{"formula": "InB3N2P2", "sg": "Pmm2, #25", "case": "biaxially strained by -1.5% in the (010) plane", "xc": "optB88-vdW", "calculated Eg [eV]": 0.00}
{"formula": "Heusler Co2MnSi", "sg": "Fm-3m, #225", "lab value": "ordered moment = 3.57 μB (Heusler, for Mn)", "xc": "HSE06 hybrid DFT", "N(E) within ~0.2 eV of EF [states/eV per atom]": 0.205, "spin polarization P close to the Fermi level [%]": 68.59, "largest local magnetic moment (spin contribution) [Bohr magnetons]": 3.435}
{"formula": "CdCaPH", "sg": "P63mc, #186", "case": "lattice fixed to that of CaMgPH", "xc": "HSE06 hybrid DFT", "calculated lowest direct band-gap energy E_dir [eV]": 2.516}
{"formula": "Mn8VW3", "sg": "P3m1, #156", "case": "biaxially strained by +2.4% in the (0001) plane", "xc": "TASK", "calculated Eg [eV]": 0.00}
{"formula": "delafossite silver indium oxide", "case": "[11-20]–[0001] shear strain: +2.4%", "xc": "SevenNet-l3i5 (machine-learned potential)", "strain energy [meV/atom]": 0.312, "τ_shear [GPa]": 0.268}
{"formula": "Hg2ZnMgTe4", "sg": "I-42m, #121", "case": "biaxially strained by +1% in the (001) plane", "xc": "HSE06 hybrid DFT", "volume [Å3/atom]": 33.5}
{"formula": "InZr2N", "sg": "P63/mmc, #194", "case": "+0.5% strain applied along the [0001] axis", "xc": "DFT (PBEsol)", "volume [Å3/atom]": 17.1}
{"formula": "SnVTeS2Se", "sg": "Cm, #8", "xc": "r2SCAN+rVV10", "magnetic moment [Bohr magnetons per atom]": 0.22}
{"formula": "SnIn2SrO6", "sg": "R-3, #148", "case": "under biaxial strain of +1% in the (0001) plane, other dimensions fixed", "xc": "HSE06 hybrid DFT", "calculated Eg [eV]": 3.81}
{"formula": "MgB2S4", "sg": "I4/m, #87", "xc": "DFT (PBEsol)", "electron band mass [m_e]": 0.60}
{"formula": "FeMnCs2C6N6", "sg": "Fm-3m, #225", "xc": "r2SCAN meta-GGA", "volume [Å3/atom]": 18.0}
{"formula": "Sn2Hg2AsSb3", "sg": "Fmm2, #42", "xc": "PBEsol+D3(BJ)", "N(E) within ~0.4 eV of EF [states/eV per atom]": 0.198}
{"formula": "Al2LuCNO", "sg": "R-3m, #166", "xc": "r2SCAN meta-GGA", "electron band mass [m_e]": 0.36}
{"formula": "rutile-type PdF2", "sg": "P42/mnm", "case": "started as rutile", "xc": "rSCAN", "calculated Eg [eV]": 0.00}
{"formula": "As2Se3", "case": "sheet, +2.4% biaxial strain in its plane", "xc": "HSE06@PBE", "EA [eV]": 4.57}
{"formula": "orthorhombic iridium monosilicide", "case": "biaxially strained by +1.5% in the (001) plane", "xc": "DFT (PBEsol)", "N(E) within ~0.2 eV of EF [states/eV per atom]": 0.464, "strain energy [meV/atom]": 7.025, "direction-averaged in-plane stress σip (positive for tension) [GPa]": 5.287}
{"formula": "CoNi2Sn", "sg": "P4/mmm", "xc": "RPA@PBEsol", "remark": "doubtful: it includes the strain energy of another functional's geometry", "formation energy per atom [eV/atom]": -0.07}
{"formula": "Ba2MnB2O6", "sg": "C2/m", "case": "spins ferromagnetic", "xc": "r2SCAN meta-GGA", "formation energy per atom [eV/atom]": -2.85}
{"formula": "ScLuSi", "sg": "I4/mmm, #139", "case": "biaxially strained by -2% in the (001) plane", "xc": "rMS-RPBEl", "volume [Å3/atom]": 21.3}
{"formula": "In2Au4SbBi", "sg": "Cmme, #67", "xc": "rMS-RPBEl", "calculated Eg [eV]": 0.00}
{"formula": "TaCr3Al2C2", "sg": "P3m1", "xc": "HSE06 hybrid DFT", "frequency of the lowest Γ-point optical mode (negative values denote imaginary frequencies) [cm⁻¹]": 93.89}
{"formula": "PbCd4Te5", "sg": "R-3m, #166", "case": "P = 1.5 GPa", "xc": "DFT-LDA", "remark": "doubtful", "N(E) within ~0.2 eV of EF [states/eV per atom]": 0.330}
{"formula": "Sn5Te6", "sg": "R-3m, #166", "xc": "rev-vdW-DF2", "N(E) within ~0.4 eV of EF [states/eV per atom]": 0.482}
{"formula": "Ni2PtCoSi4", "sg": "I4mm, #107", "xc": "r2SCAN meta-GGA", "formation energy per atom [eV/atom]": -0.27}